Calculated properties

rhombohedral Ga3 In1 P3 Sb1 in No. 160 / GGA-PBE / shear modulus (Hill average): 36.92 GPa / Young's modulus (Hill average): 92.15 GPa / highest zone-centre vibration of the computed cell: 317.5 cm⁻¹ / energy of mixing from In4SbP3 and Ga4SbP3 in the P-43m structure: 17.94 meV/atom / Poisson's ratio (Hill average): 0.248 / Vickers hardness (empirical estimate): 5.575 GPa
Cu2SnS3 in Cc, (010) surface, 5.8 Å film / HSEsol / theoretical band gap: 0.9 eV
nitratine (NaNO₃), Hg_Na, 1/8 substitution / r2SCAN meta-GGA / net spin moment of the cell: 0.997 μB / largest spin moment on one atom: 0.415 μB
monoclinic C1 Ca1 N2 in No. 12, neutral Vac_Ca, biaxial ε_∥ = -0.5% on (0001), 32 atoms/cell / rSCAN (remark: doubtful: the moment doesn't fit the electron count, so bands are partly filled on this k-mesh) / net spin moment of the cell: 1.869 μB / largest spin moment on one atom: 0.139 μB
trigonal Te in No. 154, neutral Cuᵢ, 27-atom simulation cell / PBE+D3(BJ) / largest shift of a host atom: 0.255 Å
Na4BrCl3 in Pm-3m / GGA-PBE (remark: doubtful: it includes the strain energy of another functional's geometry) / energy of mixing from NaCl and NaBr in the Fm-3m structure: 9.056 meV/atom
tetragonal Cu1 La1 O1 S1 in No. 129, (100) surface, 8.0 Å thick layer / RPBE (remark: doubtful: it includes the strain energy of another functional's geometry) / surface energy: 0.5 J/m2
trigonal S1 Se1 Te1 Zn3 in No. 156, (112̄0) surface, 6.0 Å thick layer / GGA-PBEsol / theoretical band gap: 1.8 eV
orthorhombic C1 Hf1 N1 Ti3 in No. 38, neutral C_N, 24-atom host supercell, chemical potentials taken from the elemental phases / PET-OMAD-S (machine-learned potential) / formation energy: 2.3 eV
AlGaP2 in P3m1, (11-20) surface, 3.9 Å film / HSE06@PBE / ionization potential: 6.4 eV
orthorhombic Pd1 Pt1 Si2 in No. 31, (100) surface, 3.5 Å thick layer / GGA-PBEsol / mean distance to the nearest neighbour: 2.407 Å / distance between the film's outermost nuclei: 2.556 Å / shortest distance between two atoms: 2.407 Å
HfTiN2 in P4/mmm, (110) surface, 4.3 Å film / r2SCAN meta-GGA / work function: 2.7 eV
monoclinic Mo2 S4 Se2 W1 in No. 8, 2D form, thickness of 2 layers / DFT-LDA (remark: doubtful) / electron affinity: 4.3 eV
BaFe2Al9 in P6/mmm, neutral Fe vacancy, 24-atom cell / GGA-PBE / density of states within about 0.4 eV of the Fermi level: 0.410 states/eV per atom
monoclinic Fe3 Mn1 in No. 12 / DFT-LDA / density of states within about 0.2 eV of the Fermi level: 1.633 states/eV per atom / mean Fermi velocity: 2.948 10⁵ m/s
rhombohedral Cr2 Ge1 Si1 Te6 in No. 146, 2D form, 1L / PBE+D3(BJ) / formation energy: -0.1 eV/atom